{"formula": "NaTlF4", "sg": "P3_121", "xc": "r2SCAN meta-GGA", "effective mass of holes in the a–b plane [mₑ]": 12, "effective hole mass along the crystallographic c axis [mₑ]": 6.1}
{"formula": "Li2GaAlSi2O8·2H2O", "sg": "P2_1", "xc": "r2SCAN meta-GGA", "m*h,b [mₑ]": 24, "[101] hole mass [mₑ]": 27}
{"formula": "Rb3BiNp2O9", "sg": "P-3m1", "xc": "r2SCAN meta-GGA", "effective mass of holes in the a–b plane [mₑ]": 2.2, "effective hole mass along the crystallographic c axis [mₑ]": 1.4}
{"formula": "CuMn2(PO4)3", "sg": "P-1", "xc": "r²SCAN+U", "effective mass of holes at 20° to the ab-plane normal [mₑ]": 16, "effective mass of holes in a direction inclined at 17° to [1−10] [mₑ]": 35}
{"formula": "Cd(BF4)Br", "sg": "C2/m", "xc": "r²SCAN+rVV10", "hole band mass in a direction inclined at 3° to [001] [mₑ]": 2.1, "m*h,b [mₑ]": 19, "mh* (3° from a*) [mₑ]": 29}
{"formula": "LiLaMo2O8", "sg": "I-4", "xc": "r2SCAN meta-GGA", "effective mass of holes in the a–b plane [mₑ]": 2.4, "effective hole mass along the crystallographic c axis [mₑ]": 22}
{"formula": "YMoB4", "sg": "Pbam", "xc": "r2SCAN meta-GGA", "effective hole mass along the crystallographic c axis [mₑ]": 0.23, "a-axis hole effective mass [mₑ]": 0.68, "m*h,b [mₑ]": 2.2}
{"formula": "LiTl2TiBr6", "sg": "C2/m", "xc": "r²SCAN+U+rVV10", "hole band mass in a direction inclined at 2° to [001] [mₑ]": 1.8, "mh* (2° from a*) [mₑ]": 9.2, "m*h,b [mₑ]": 14}
{"formula": "AcTeI", "sg": "Pmmn", "xc": "r²SCAN+rVV10", "m*h,b [mₑ]": 0.16, "a-axis hole effective mass [mₑ]": 1.4}
{"formula": "K2Cr2PuS6", "sg": "C2/m", "xc": "r2SCAN meta-GGA", "effective mass of holes at 6° to the a-axis [mₑ]": 2.5, "effective mass of holes at 6° to the ab-plane normal [mₑ]": 22}
{"formula": "KNaPdF6", "sg": "P312", "xc": "r2SCAN meta-GGA", "effective mass of holes in the a–b plane [mₑ]": 18, "effective hole mass along the crystallographic c axis [mₑ]": 11}
{"formula": "K2CdHfSe4", "sg": "P2/m", "xc": "r²SCAN+rVV10", "m*h,b [mₑ]": 0.24, "effective mass of holes at 4° to the a-axis [mₑ]": 1.1, "effective mass of holes at 4° to the ab-plane normal [mₑ]": 4.8}